Simulation summary

At the r²SCAN level, BaMg2Sb2 in Pnma shows a net spin moment of 0.00 Bohr magnetons per atom. According to r2SCAN+rVV10, AuPb2 in P63mc has a net spin moment of 0.00 Bohr magnetons per atom. At the r2SCAN+rVV10 level, CsLiS in P4/nmm shows a net spin moment of 0.00 Bohr magnetons per atom. At the r²SCAN level, TiNbN2 in R-3m shows a net spin moment of 0.00 Bohr magnetons per atom. At the r²SCAN level, K2SnTeO6 in R3 shows a net spin moment of 0.00 Bohr magnetons per atom. At the r2SCAN+rVV10 level, PbBi2O6 in P-31m shows a net spin moment of 0.00 Bohr magnetons per atom. At the LDA level, RbPbF3 in Pnma shows a net spin moment of 0.00 Bohr magnetons per atom. According to optB86b-vdW, Pb(AsF6)F3 in P-1 has a net spin moment of 0.00 Bohr magnetons per atom. At the r²SCAN level, UHf2Hg2 in I4/mmm shows a net spin moment of 0.00 Bohr magnetons per atom. At the optB86b-vdW level, NaGaP2S6 in P312 shows a net spin moment of 0.00 Bohr magnetons per atom. According to r2SCAN+rVV10, TlBO3 in P6322 has a net spin moment of 0.00 Bohr magnetons per atom. According to GGA-PBE, Ba2AgGe in Pmmn has a net spin moment of 0.00 Bohr magnetons per atom. At the r²SCAN level, CaCu5-type SrCu5 shows a net spin moment of 0.00 Bohr magnetons per atom. According to r2SCAN+rVV10, Sc2CCl2 in R3m has a net spin moment of 0.00 Bohr magnetons per atom. At the r²SCAN level, Ni2RhZn2 in Cmmm (remark: the magnetic order is undecided) shows a net spin moment of 0.17 Bohr magnetons per atom. According to GGA-PBE, Pt7Ag in Fm-3m has a net spin moment of 0.00 Bohr magnetons per atom. According to r²SCAN, CaRh3 in R-3m has a net spin moment of 0.00 Bohr magnetons per atom. At the HSE06+D3 level, KPbOF in P4/nmm shows a net spin moment of 0.00 Bohr magnetons per atom. According to r²SCAN, Ba2MnH7 in Imm2 has a net spin moment of 0.00 Bohr magnetons per atom. At the r²SCAN level, Pt2GeTe in P3m1 shows a net spin moment of 0.00 Bohr magnetons per atom. At the r²SCAN level, CdGe2O5 in P-1 shows a net spin moment of 0.00 Bohr magnetons per atom. According to r2SCAN+rVV10, CaYCuCl6 in C2 has a net spin moment of 0.00 Bohr magnetons per atom. According to r2SCAN+rVV10, InAlCl4 in I41/a has a net spin moment of 0.00 Bohr magnetons per atom. At the r2SCAN+rVV10 level, Pd3H4 in Fm-3m shows a net spin moment of 0.00 Bohr magnetons per atom. At the r2SCAN+rVV10 level, KIr2P2 in I4/mmm shows a net spin moment of 0.00 Bohr magnetons per atom. According to r²SCAN, Nd3Lu4Mg13 in R3m (remark: 4f moments left out) has a net spin moment of 0.00 Bohr magnetons per atom. At the r2SCAN+D4 level, HfNF in R-3m shows a net spin moment of 0.00 Bohr magnetons per atom. According to r²SCAN, Zr5Ga2Si in I4/mcm has a net spin moment of 0.20 Bohr magnetons per atom. According to r²SCAN, Sr2Cu2O5 in P4/mmm has a net spin moment of 0.00 Bohr magnetons per atom. At the GGA-PBE level, Pa3Sb4 in I-43d shows a net spin moment of 0.34 Bohr magnetons per atom. At the r2SCAN+rVV10 level, ZrSeS in P2/m shows a net spin moment of 0.00 Bohr magnetons per atom. According to GGA-PBE, Ba2Si in Pnma has a net spin moment of 0.00 Bohr magnetons per atom.